{"compound": "monoclinic Al2H5F", "space_group": "#5", "method": "r2SCAN", "calculated band gap [eV]": 3.64}
{"compound": "orthorhombic TiAg2Li2Se4", "space_group": "#21", "method": "PBEsol", "calculated band gap [eV]": 1.09}
{"compound": "rhombohedral In5PBi2Sb2", "space_group": "#160", "system": "at the lattice parameters of Ga5PBi2Sb2", "method": "HSE12s", "calculated band gap [eV]": 0.00}
{"compound": "hexagonal Na2Cs4PAs", "space_group": "#187", "method": "HSE06", "remark": "doubtful: it relaxed to a cell whose proportions differ from the given one's by over 8%", "calculated band gap [eV]": 0.71}
{"compound": "rhombohedral Mo2Si3C5", "space_group": "#160", "system": "+1% equibiaxial strain in (0001)", "method": "HISS", "calculated band gap [eV]": 0.00}
{"compound": "cubic NbAlPb2O6", "space_group": "#225", "system": "+1.2% shear, axes [001] and [110]", "method": "PBEsol0", "calculated band gap [eV]": 4.55}
{"compound": "monoclinic Ag4Ca2Ba2As3P", "space_group": "#8", "method": "HSE06", "calculated band gap [eV]": 0.63}
{"compound": "La2Rh4NiPdB2", "space_group": "I4/mmm", "method": "HISS", "calculated band gap [eV]": 0.00}